Simulation summary

Crystal, Symmetry, Functional, Result
tetragonal BaIr2Sn2, P4/nmm, DFT (r2SCAN), average Bader volume of Ba 24.4 Å³; average Bader volume of Ir 25.9 Å³; average Bader volume of Sn 20.0 Å³
orthorhombic Rb2Ni3Se4, Fddd, DFT (r2SCAN), average Bader volume of Rb 28.2 Å³; average Bader volume of Ni 15.1 Å³; average Bader volume of Se 30.7 Å³
BaSmCuO2(BO3), P4bm, r²SCAN+U, average Bader volume of Ba 22.1 Å³; average Bader volume of Sm 14.6 Å³; average Bader volume of Cu 9.7 Å³; average Bader volume of B 1.4 Å³; average Bader volume of O 12.9 Å³
cubic La12Co6In, Im-3, DFT (r2SCAN), average Bader volume of La 28.4 Å³; average Bader volume of Co 22.6 Å³; average Bader volume of In 46.3 Å³
rhombohedral LiGeBr3, R3c, r²SCAN+rVV10, average Bader volume of Li 3.9 Å³; average Bader volume of Ge 19.9 Å³; average Bader volume of Br 37.5 Å³
orthorhombic Y3Ir3In2Sn, Amm2, DFT (r2SCAN), average Bader volume of Y 15.0 Å³; average Bader volume of Ir 27.8 Å³; average Bader volume of In 20.6 Å³; average Bader volume of Sn 21.2 Å³
Y2ScSnC, P4/mmm, DFT (r2SCAN), average Bader volume of Y 16.4 Å³; average Bader volume of Sc 12.8 Å³; average Bader volume of Sn 44.1 Å³; average Bader volume of C 19.1 Å³
tetragonal La2Ag, I4/mmm, DFT (r2SCAN), average Bader volume of La 31.2 Å³; average Bader volume of Ag 32.1 Å³
orthorhombic YAgS2, Pnma, DFT (r2SCAN), average Bader volume of Ag 18.9 Å³; average Bader volume of Y 14.6 Å³; average Bader volume of S 24.5 Å³
hexagonal Y4GaN3, P63/mmc, DFT (r2SCAN), average Bader volume of Y 14.2 Å³; average Bader volume of Ga 31.5 Å³; average Bader volume of N 16.4 Å³
monoclinic BaCuIrO5, C2/c, r²SCAN+U, average Bader volume of Ba 22.1 Å³; average Bader volume of Cu 11.7 Å³; average Bader volume of Ir 10.7 Å³; average Bader volume of O 12.8 Å³
tetragonal Pd2AuBi2, P4/mbm, DFT (r2SCAN), average Bader volume of Pd 18.1 Å³; average Bader volume of Au 23.5 Å³; average Bader volume of Bi 22.8 Å³
tetragonal W2Si, I4/mcm, DFT (r2SCAN), average Bader volume of W 15.3 Å³; average Bader volume of Si 12.6 Å³
monoclinic Ca2SiF8, C2/m, DFT (r2SCAN), average Bader volume of Ca 11.4 Å³; average Bader volume of Si 2.3 Å³; average Bader volume of F 13.7 Å³
orthorhombic Ba4BiBr3, Cmmm, r²SCAN+rVV10, average Bader volume of Ba 31.7 Å³; average Bader volume of Bi 58.6 Å³; average Bader volume of Br 40.8 Å³
tetragonal VPt2Zn, P4/mmm, DFT (r2SCAN), average Bader volume of V 9.6 Å³; average Bader volume of Pt 18.6 Å³; average Bader volume of Zn 10.5 Å³
monoclinic NaTl2InCl6, P21/c, r²SCAN+rVV10, average Bader volume of Na 8.7 Å³; average Bader volume of Tl 31.1 Å³; average Bader volume of In 13.3 Å³; average Bader volume of Cl 30.5 Å³
rhombohedral CaScZn17, R3m, DFT (r2SCAN), average Bader volume of Ca 13.6 Å³; average Bader volume of Sc 13.1 Å³; average Bader volume of Zn 15.6 Å³
orthorhombic AuGaS2, Fdd2, DFT (r2SCAN), average Bader volume of Au 25.9 Å³; average Bader volume of Ga 12.5 Å³; average Bader volume of S 24.9 Å³
orthorhombic Li4La3Ge4, Immm, DFT (r2SCAN), average Bader volume of Li 3.7 Å³; average Bader volume of La 24.6 Å³; average Bader volume of Ge 37.1 Å³
monoclinic Ca8PdAg2, C2/m, DFT (r2SCAN), average Bader volume of Ca 20.1 Å³; average Bader volume of Pd 64.0 Å³; average Bader volume of Ag 60.0 Å³
orthorhombic ScNi2In, Pmma, DFT (r2SCAN), average Bader volume of Sc 11.8 Å³; average Bader volume of Ni 13.9 Å³; average Bader volume of In 24.9 Å³
tetragonal Ca2Pt7GaP3, I-4m2, DFT (r2SCAN), average Bader volume of Ca 12.2 Å³; average Bader volume of Pt 19.7 Å³; average Bader volume of Ga 11.2 Å³; average Bader volume of P 14.8 Å³
hexagonal Mg4NiCu, P6222, DFT (r2SCAN), average Bader volume of Mg 8.3 Å³; average Bader volume of Ni 35.1 Å³; average Bader volume of Cu 35.0 Å³
orthorhombic Pb4IF7, Cmcm, DFT (r2SCAN), average Bader volume of Pb 21.6 Å³; average Bader volume of I 45.8 Å³; average Bader volume of F 13.7 Å³
CaRu2Ga3, P6/mmm, DFT (r2SCAN), average Bader volume of Ca 13.8 Å³; average Bader volume of Ru 20.2 Å³; average Bader volume of Ga 16.6 Å³
monoclinic Na2MnPuS4, P2/m, DFT (r2SCAN), average Bader volume of Na 9.2 Å³; average Bader volume of Mn 12.1 Å³; average Bader volume of Pu 18.5 Å³; average Bader volume of S 30.4 Å³
rhombohedral VNiIr2, R-3m, DFT (r2SCAN), average Bader volume of V 8.7 Å³; average Bader volume of Ni 11.4 Å³; average Bader volume of Ir 16.0 Å³
Ba3PbF8, I4/mmm, DFT (r2SCAN), average Bader volume of Ba 24.1 Å³; average Bader volume of Pb 21.6 Å³; average Bader volume of F 16.2 Å³
monoclinic K2Sc2HfS6, C2/m, DFT (r2SCAN), average Bader volume of K 21.5 Å³; average Bader volume of Sc 10.1 Å³; average Bader volume of Hf 12.2 Å³; average Bader volume of S 31.3 Å³
monoclinic V5W2Mo5, C2/m, DFT (r2SCAN), average Bader volume of V 11.1 Å³; average Bader volume of W 18.5 Å³; average Bader volume of Mo 16.6 Å³
triclinic Mg2MnTaO6, P1, r²SCAN+U, average Bader volume of Mg 4.7 Å³; average Bader volume of Mn 8.1 Å³; average Bader volume of Ta 9.0 Å³; average Bader volume of O 13.3 Å³